Crystal, Symmetry, Theory, Splitting of the top two valence bands [eV]
(Cl2)(AsF6), C2/m, r2SCAN+rVV10, 0.33
RbSO4F, P-1, DFT-r2SCAN, 0.01
AsSBr, P21/c, r2SCAN+rVV10, 0.15
Ba3CrN4, Pnma, DFT-r2SCAN, 0.00
SrTeS2, C2/c, r2SCAN+rVV10, 0.00
Tl2TeBr2Cl4, I4/m, r2SCAN+rVV10, 0.94
K5LiBr6, C2/m, r2SCAN+rVV10, 0.00
K2CuBr5, I4mm, r2SCAN+rVV10, 0.03
AcCuSbH, P3m1, DFT-r2SCAN, 0.00
Rb3Sm2YTe6, C2/m, r2SCAN+rVV10, 0.00
RbBi(SeO4)2, P-3, DFT-r2SCAN, 0.49
Tl2HfW3O12, R-3m, DFT-r2SCAN, 0.00
Cs3Bi3SnS8, R-3m, r2SCAN+rVV10, 0.00
LiB2AsO6, R-3, DFT-r2SCAN, 0.00
Cs3IrH6, Fm-3m, DFT-r2SCAN, 0.00
Na3LiCe2S6, C2/m, DFT-r2SCAN, 0.00